formula  space group  case  functional  remark  result
corundum (aluminium oxide)  -  Ca–F defect pair (Ca<sub>Al</sub>–F<sub>O</sub>), charge +1, spin 1/2, about C1 symmetry, nucleus: Ca with 5 O at 2.07 to 2.30 Å and 1 F at 2.10 Å, part of the defect, 4.06 Å from the atom with the most spin  PBEsol on HSE06 geometries  the sign means little, as η is near 1  C<sub>Q</sub>(⁴³Ca) 3.47 MHz
rutile stannic oxide  P4<sub>2</sub>/mnm, tetragonal  Ga–In defect pair (Ga<sub>Sn</sub>–In<sub>Sn</sub>), -1 charge state, S = 1/2, symmetry close to Cs  DD-PBE0 on HSE06 geometries  -  spin population summed over all Ga atoms -0.01 electrons; spin population summed over all In atoms 0.00 electrons; spin population summed over all O atoms 1.02 electrons; spin population summed over all Sn atoms -0.01 electrons
hexagonal lanthanum(III) oxide  -  substitutional Y on the La site, charge +1, spin 1/2, about C1 symmetry, nucleus: O with 1 Y at 2.26 Å and 3 La at 2.38 to 2.49 Å, 3.01 Å from the atom with the most spin  r2SCAN on HSE06 geometries  -  ¹⁷O quadrupolar coupling constant C<sub>Q</sub> -1.29 MHz; Voronoi spin population of the atom 0.051 electrons
rearranged bare β-Si<sub>3</sub>N<sub>4</sub>(0001) after chlorine adsorption to a coverage of 12.0 nm⁻²  -  lateral cell area of 1.50 nm²  RPBE//r2SCAN+rVV10  a rebuilt layer, which a real surface needn't reach  change in the vacuum level from the unmodified surface, with potentials aligned deep in the slab 0.53 eV
α-cristobalite SiO2(101) with 4.9 single silanols per nm²  -  band of the O-H stretch of weakly hydrogen-bonded OH bonded to Si (the lower in wavenumber of 2 such; one mode per cell) at the reacting site after the step O-SiMe3* + [AlMe2(OiPr)]2 → O-Al2Me3(OiPr)2* + SiMe4 (earlier: SiMe3(NMe2) binds at O-H and loses NMe2 as HNMe2), 1.6 nm² cell  r2SCAN+rVV10  such values missed their lab check in r2SCAN+rVV10; the product may have lower forms; rough for a hydrogen-bonded group  fundamental frequency in the Morse oscillator model 3511 cm-1
rocksalt lead sulphide  -  interstitial C atom, chemical potentials referenced to the elemental phases  DFT-HSE06  a lower state may be missing; not checked against measurements  formation energy (E<sub>F</sub> = E<sub>g</sub>/2) 4.67 eV; ground-state defect charge for E<sub>F</sub> − E<sub>V</sub> = E<sub>g</sub>/2 0.00 e; formation energy in the +4 charge state with the Fermi level at the valence band maximum 3.41 eV; formation energy in the +3 charge state with the Fermi level at the valence band maximum 3.69 eV; formation energy in the 0 charge state with the Fermi level at the valence band maximum 4.67 eV; formation energy in the -1 charge state with the Fermi level at the valence band maximum 5.30 eV
fluorinated monoclinic HfO<sub>2</sub>(-111) surface with 18.3 F atoms per nm²  -  recoil ejection of O from the surface, T = 0 K, cell area A = 1.31 nm², outward recoil ⊥ surface, O bound to 4 substrate Hf atoms, height −2.94 Å relative to the topmost atom  r2SCAN+rVV10 on r2SCAN geometries  not checked against measurements  energy cost of removing a neutral oxygen atom with all atomic positions fixed 9.76 eV
cubic gallium(III) phosphide  -  P vacancy, net magnetization 1 μB (q = 0), 0 μB (q = -1)  DFT-r2SCAN  one charge is never the lowest (negative U); such energies were too low in their lab check  vertical emission energy for radiative capture of an electron by the defect in charge state 0 0.30 eV; vertical optical ionization energy, electron to the conduction band, initial charge state -1 1.49 eV; vertical emission energy for radiative hole capture at charge state -1 0.36 eV; vertical optical transition energy for hole ionization at q = 0 1.55 eV